Computed values

Formula & Space group & Functional & Energy of formation [eV/atom] \\
\hline
Ba2Ca2Au4AsP3 & Cm & r2SCAN & -1.03 \\
tetragonal Rb$_{2}$BeO$_{2}$ & I4/mmm & HSE06 & -1.76 \\